{"compound": "InGaZnO4 (amorphous, low density, 4.75 g/cm³)", "system": "O atom (bonded to 3 Ga; 2.68 Å from the defect) at interstitial H (charge -1; as H on metal; nearest metals Ga at 1.6 Å, In at 2.3 Å, Zn at 2.7 Å, Ga at 3.0 Å and Ga at 3.0 Å)", "method": "r2SCAN meta-GGA", "remark": "not checked against measurements; a learned potential made the glass; usually not the lowest form at this charge; includes a lasting rearrangement of the glass; without the cell's charged background, about 0.2 eV higher per unit of positive charge; with the core hole its sign may differ", "initial-state O 1s binding energy relative to the average for oxygen in the defect-free film [eV]": 0.23, "initial-state O 1s core-level binding energy shift relative to the same atom in the defect-free structure [eV]": -0.33}